Compound	Case	Theory	Remark	Relative contribution of the soft mode to the lattice dielectric constant along a
Ruddlesden-Popper Sr3Ti2O7 supercell (2 f.u.) containing 2 K on the Sr sublattice and 2 Ta on the Ti sublattice	most stable ordering found, fully relaxed to zero stress, space group C2, a ≤ b in the undistorted Ruddlesden-Popper cell	r²SCAN+rVV10	this method missed its lab check	0.15